Calculated properties

With transition-state theory on r2SCAN+rVV10 with PBEsol's prefactor, we obtain for a single copper adatom on copper (100) with cobalt on a quarter of the top-layer lattice sites (remark: not checked against measurements; the added element's arrangement is assumed; the prefactor is assumed, and may be tenfold off) an exchange rate per path with a surface atom at 25 °C of 0.00061 s⁻¹, an exchange rate per path with a surface atom at 100 °C of 0.91 s⁻¹, an exchange rate per path with a surface atom at 250 °C of 3700 s⁻¹ and an exchange rate per path with a surface atom at 400 °C of 380000 s⁻¹. Calculations on a Cl atom (in ClMoO2; bonded to Mo) of reacted MoO2Cl2 (split into ClMoO2 (on In and O) and Cl (on In)) on bixbyite In2O3 exposing an adsorbate-free (111) plane (coverage 0.56 per nm²) with r2SCAN ΔSCF on r2SCAN+rVV10 geometries (remark: not checked against measurements; other products may be lower) yield a Cl 2p3/2 XPS chemical shift referenced to the Cl atom bonded to Mo in the free MoO2Cl2 molecule of -1.34 eV, a Cl 2p3/2 XPS shift due to initial-state effects, relative to Mo-bound Cl in MoO2Cl2 vapor of -0.28 eV and a final-state contribution to the Cl 2p3/2 core-level shift relative to Cl bonded to Mo in gas-phase MoO2Cl2 of -1.06 eV. With hybrid DFT (HSE06), we obtain for polar Pca2₁ ZrO2 containing Lu on 6.25% of cation sites together with compensating O-site vacancies on 1.56% of O sites (stress-free, one quasi-random Zr30Lu2O63 cell) a mean strain-clamped static permittivity, electronic plus ionic of 24.7, a static relative permittivity εr along the long axis a at constant strain of 20.7, an ε22^S (static) of 26.0 and an ε33^S (static, polar axis c) of 27.3. Calculations on an In atom (neighbours O at 2.05, 2.10, 2.16, 2.20 and 2.30 Å; nearest metal Zn at 3.02 Å) in amorphous phase of InGaZnO4 (3 K/ps quench) (defect-free, quenched sample 8) with HSE06 ΔSCF on r2SCAN geometries (remark: not checked against measurements; a learned potential made the glass) yield a XPS chemical shift ΔEb of the In 3d level relative to its mean in the defect-free film of 0.39 eV. Calculations on the first TS in the Hf-O bond-breaking reaction of HF2⁻(aq) with the HfO2 model cluster Hf(OH)3-OHf(OH)3 (1 further explicit water, etchant at 1 mol/L, a path on which the metal first binds the new group; at this point: Hf-F forms) with ωB97M-V/SMD//B3LYP-D4 yield a Wiberg bond order between the central Hf and the leaving O of 0.93, an intrinsic atomic orbital (IAO) charge on the Hf center of 1.81 e, an IAO-derived partial atomic charge on the O being displaced of -0.87 e and a bond order (Wiberg) of the nascent Hf–F bond of 0.07. With LDA on r2SCAN+rVV10 geometries, we obtain for F-for-O substitution at the (100) 180° domain wall of tetragonal PbTiO3 (with a and b clamped to SrTiO3, charge +1, defect at (0.5, 0, 0.5) of the non-polar parent's cell, one defect per 65 Å² of wall) (remark: not checked against measurements; uncorrected for its images' field, which can attract the wall) a defect binding energy at the domain wall, where positive values favour binding of 0.099 eV and an unsigned energy difference of the defect between the two domains of 0.001 eV. With optB86b-vdW on r2SCAN geometries, we obtain for Mn on N's site in Ta2N in P-31m (the lowest of the inequivalent sites, rich limits set by the pure elements or spontaneous vacancies, ignoring other compounds) (remark: not checked against measurements) a solution energy of Mn under Ta-rich conditions, relative to bulk Mn of 3.61 eV and a solution energy of Mn under N-rich conditions, relative to bulk Mn of 6.71 eV. With one-shot HSE06 on r2SCAN+rVV10 orbitals and geometries, we obtain for a vacuum-separated ZrO2 (011) slab containing 8 cation planes and constructed from the non-centrosymmetric orthorhombic structure (space group Pca2_1) (polar axis c, with 2 × (F⁻ added on the positive face and O replaced by F on the negative face) per 38 Å² cell) (remark: not checked against measurements; it may have no barrier to the lower form; only metastable; the k-mesh can miss a band edge) an ionization energy (IE) of the surface toward which the polarization points of 6.99 eV, an E_vac − E_VBM at the negative polar surface of 6.69 eV, a depth of the conduction band minimum below the vacuum level of the positive polar face of 1.94 eV, an EA of the negatively polarized surface of 1.63 eV and a calculated bandgap (counting any surface states) of 5.05 eV. With HSE06-D3(BJ)//r2SCAN+rVV10, we obtain for the reaction O-H* + SiMe2(C2H4CF3)(NMe2) → O-SiMe2(C2H4CF3)* + HNMe2 (SiMe2(C2H4CF3)(NMe2) = (dimethylamino)dimethyl(3,3,3-trifluoropropyl)silane) on SiOCH model surface of methylated a-SiO2 (2.8 Si-CH3/nm², 1.4 OH/nm²) (1.45 nm² cell) (remark: not checked against measurements; one patch of a glass that a learned potential made; the slab may have a lower form) a ΔEr for forming the adsorbed products from the non-interacting reactants of -1.65 eV, an overall energy change of reaction from isolated reactants to isolated products of -1.27 eV and an energy cost of desorbing the volatile by-product of 0.37 eV. With DFT (r2SCAN), we obtain for an In atom (with a share of the trapped electrons; neighbours O at 2.19, 2.20, 2.23 and 2.24 Å; nearest metal In at 2.99 Å; 1.92 Å from the defect) at an O vacancy holding one H (charge -1; as H on metal; the missing O was bonded to 3 In; nearest metals In at 1.8 Å, In at 1.9 Å, In at 2.1 Å, Ga at 3.5 Å and In at 3.7 Å) in amorphous multicomponent oxide with In, Ga and Zn cations in a mole ratio of 3:1:1 (remark: such values missed their lab check, which had only other elements; a learned potential made the glass; it may ionize in a larger cell; metals trap two of the electrons, and in HSE06 such forms are almost never as stable as charge +1) a nuclear quadrupole interaction constant C_Q(¹¹⁵In) of 326 MHz and a ηQ of 0.68. With DFT (r2SCAN), we obtain for yttrium-doped wurtzite AlN (41.7% of cation sites) (stress-free, one quasi-random Al28Y20N48 cell, single domain) (remark: not checked against measurements) a stiffness matrix element C11 of 226 GPa, a stiffness matrix element C12 of 119 GPa, a stiffness matrix element C13 of 119 GPa, a stiffness matrix element C33 of 195 GPa and a stiffness matrix element C44 of 70 GPa. With transition-state theory on rev-vdW-DF2//r2SCAN+rVV10, we obtain for the reaction HfCp(NMe2)3 → Hf(C5H5)(NMe2)2* + NMe2* (HfCp(NMe2)3 = (cyclopentadienyl)tris(dimethylamido)hafnium) on TiN (100), bare (1.16 nm² cell, gas at 10 Pa) (remark: this method missed its lab check on sticking probabilities; a higher saddle may lie on the way; crowded by its periodic images; the product can fall back, so it assumes a further step that takes 1 s) a log10 of net reaction events per site per second at 150 °C, disregarding competing reactions of 1.1, a log10 of net reaction events per site per second at 250 °C, disregarding competing reactions of -2.6, a log10 of net reaction events per site per second at 350 °C, disregarding competing reactions of -5.4 and a log10 of net reaction events per site per second at 450 °C, disregarding competing reactions of -7.3. Calculations on an O atom (bonded to 1 In and 2 Ga at 1.89 to 2.15 Å) in amorphous indium gallium oxide with an atomic In:Ga ratio of 2:1 (defect-free, quenched sample 2) with LAK on r2SCAN geometries (remark: such values missed their lab check; a learned potential made the glass) yield a C_Q (e²qQ/h) of ¹⁷O of 4.01 MHz. Calculations on *CH3NHCHCH2 → *CH3NHCCH2 + *H on the Co/Si-terminated CoSi(100) facet with r2SCAN+rVV10//rev-vdW-DF2 (remark: not checked against measurements; the slab's lower magnetic state isn't used) yield a reaction energy with each species adsorbed separately of 0.51 eV. With PBE0-D3(BJ), we obtain for gaseous AlH3(OMe2) a distance from the central Al to the ligand H atom of 1.598 Å, a distance from the central Al to the ligand O atom of 1.982 Å, an IAO partial charge of the central Al atom of 0.57 e and a q(Al) of the central atom from Bader analysis of 2.29 e. With DFT-PBEsol, we obtain for polar Pca2₁ Hf0.5Zr0.5O2 containing Zn on 3.12% of cation sites together with compensating O-site vacancies on 1.56% of O sites ((111) film at 0% biaxial strain, one quasi-random Zr16Hf15ZnO63 cell, single domain, axis 1 the long one and 3 along the polarization as counted from fluorite) (remark: not checked against measurements) a stiffness matrix element C44 of 78 GPa, a stiffness matrix element C55 of 78 GPa and a stiffness matrix element C66 of 114 GPa. With r2SCAN molecular dynamics, we obtain for the recoil ejection of Si(NH2) from the surface of rearranged form of amorphous Si3N4 with NH2 and NH (kick along the outward normal to the group Si(NH2) as a whole, which has 3 Si-N bonds to the surface and whose Si lies 2.25 Å below the highest atom, 1.16 nm² cell at 0 K) (remark: not checked against measurements; a learned potential made the glass) an estimated residual outward kinetic energy of Si(NH)(NH2) after escape, for a recoil energy of 15.18 eV of 0.25 eV, an estimated residual outward kinetic energy of Si(NH)(NH2) after escape, for a recoil energy of 16.01 eV of 1.07 eV and an estimated residual outward kinetic energy of Si(NH)(NH2) after escape, for a recoil energy of 17.41 eV of 2.46 eV. Calculations on AlBrI⁺ formation from gas-phase AlBrI2 (e⁻ + AlBrI2 → AlBrI⁺ + I + 2e⁻) with ωB97M-V//ωB97X-D3(BJ) (remark: not checked against measurements) yield a 0 K thermochemical limit for the reaction of 10.64 eV. With r2SCAN+rVV10, we obtain for m-phase HfO2 (P21/c), Sn dopant at 3.12% of cation sites, non-charge-compensated O vacancies at 1.56% of O sites (stress-free, one quasi-random Hf31SnO63 cell) (remark: not checked against measurements) a shortest pseudocubic lattice parameter of 5.076 Å, an intermediate pseudocubic lattice parameter of 5.190 Å and a largest pseudocubic lattice parameter of 5.255 Å. With PBEsol ΔSCF on r2SCAN+rVV10 geometries, we obtain for a C atom (bonded to 3 H and Si; one of 3 alike) of intact adsorbed SiMe3(OH) on clean RuAl(110) slab (coverage 1.00 per nm²) (remark: not checked against measurements; the hole is probably overscreened in this small cell; a charge-transfer final state, so the main line may lie higher) a core-level C 1s binding-energy shift (relative to C bonded to 3 H and Si in gaseous SiMe3(OH), after adding the adsorbate-free surface's work function) of 0.07 eV. Calculations on the gas-phase dissociation IrCl2(OH) → IrCl2 + OH with r2SCAN-D4//ωB97X-D3(BJ) (remark: not checked against measurements; a ground state's spin is unsure) yield a ΔE_diss(0 K) of 2.69 eV. With LAK on r2SCAN geometries, we obtain for F-43m 3C-SiC with Ga impurities filling 3.7% of the C sites (N_Ga = 1.8×10²¹ cm⁻³) (periodic array of neutral dopants, at the undoped r2SCAN lattice, no spin-orbit coupling) (remark: not checked against measurements; one dopant per cell can't show mixed charge states) a number of mobile carriers per dopant in the bands of the host of 0.00. With TASK, we obtain for substitutional C at the Si site near the interface between SiO2 and the polar faces of 4H-SiC (0.8 Å into the 4H-SiC from interface 1, the Si face, (0001), of 4H-SiC against SiO2, at a site bonded to 3 C + 1 O) (remark: one site in one model; not converged with the cell's size; the same calculation in HSE06 missed its lab check) a U_eff (q = -1) of 0.29 eV. Calculations on an O vacancy holding two H in amorphous In-Zn oxide (In:Zn = 1:3) (mean over sites) with DD-PBE0 (remark: a learned potential made the glass; not checked against measurements) yield a trap depth Ec − Et (2+/0) of -0.49 eV and an energy separation EC − ET for the +2/0 transition, each charge state having made any downhill hop of -0.41 eV. Calculations on Al on Si's site in diamond cubic Si in Fd-3m (charge -1, atom: Si with 3 Si at 2.34 Å and 1 Al at 2.41 Å, 2.4 Å from the defect) with r2SCAN ΔSCF (remark: such values missed their lab check; one k-point can split like atoms by about 0.3 eV; the frozen core may make Si's shifts 10 to 20% too large) yield a Si 2p XPS chemical shift relative to the defect-free host of -0.86 eV, a Si 2p BE shift due to initial-state effects, relative to the perfect lattice of -0.86 eV and a ΔEB(Si 2p) due to final-state effects (vs. the pristine host) of 0.00 eV. Calculations on melt-quenched Si3N4 thin film on CsCl-type RuAl(110) (layer of 49 atoms per nm², mean of 2 samples, 101 Å² surface cell) with DFT (r2SCAN) (remark: not checked against measurements; a learned potential made the layer) yield a k∥-conserving fraction of electron reflection of 0.39 and an interband reflection probability of electrons of 0.43. Calculations on an F atom (bonded to Mo, and to Mo of the surface) of intact adsorbed MoF6 on Mo(110) slab with a p(2×1) array of O adatoms in threefold-coordinated hollows (½ monolayer) (coverage 0.89 per nm²) with r2SCAN+rVV10 (remark: partly dissociated, with a bond stretched by over 18%; at best metastable, as a reacted form is lower; a bond of the surface opens) yield a r(F-Mo) of 1.99 Å, a F–Mo(surf) bond length of 2.20 Å and a vertical distance above the highest heavy atom of the adsorbate-free surface of 1.0 Å. With HSE06 on r2SCAN geometries, we obtain for an O atom (bonded to 1 In and 2 Ga; 2.65 Å from the defect) at an O vacancy holding two H (charge 0; as two H on metals; the missing O was bonded to 2 Ga and 1 Zn; nearest metals Ga at 1.7 Å, Zn at 2.0 Å, Ga at 2.0 Å, Ga at 3.1 Å and In at 3.4 Å) in amorphous multicomponent oxide with In, Ga and Zn cations in a mole ratio of 1:3:2 (remark: such values missed their lab check; a learned potential made the glass) a C_Q (e²qQ/h) of ¹⁷O of 5.58 MHz. Calculations on La on Hf's site in a stack of orthorhombic Hf0.5Zr0.5O2 between W(001) electrodes (2.4 Å from the electrode's outer plane at interface 1, at a site bonded to 6 O, 7.5×10¹³ per cm²) with DFT (r2SCAN) (remark: one site in one model; includes another atom's leaving its site) yield an electron transfer to the electrode from the defect (QTAIM/Bader), number of electrons of -0.10, a distance from the La atom to its nearest bonded neighbour, O of 2.38 Å and a QTAIM atomic charge of La of 1.93 e. Calculations on the surface reaction CH3CH2C(O)CCHCHCH(ads) + O(ads) → CH3CH2C(O)CCHCHC(ads) + OH(ads) on Co(0001) with r2SCAN+rVV10//rev-vdW-DF2 (remark: the same calculation in rev-vdW-DF2 missed its lab check) yield an activation energy relative to the separately adsorbed reactants of 1.03 eV. With ωB97M-V//ωB97X-D3(BJ), we obtain for the gas-phase dissociation HfCl2(OMe)⁻ → HfCl2 + OCH3⁻ (remark: not checked against measurements) an energy of dissociation at 0 K of 4.56 eV. With r2SCAN+rVV10, we obtain for wurtzite AlN co-doped with Ca (16.7% of cation sites) and Si (16.7% of cation sites) ((0001) film at -3% biaxial strain, one quasi-random Al32Ca8Si8N48 cell) a (Z*11 + Z*22)/2 of N, mean, with axis 3 along c of -2.60 e and a mean Z*zz of N (z ∥ c) of -2.70 e.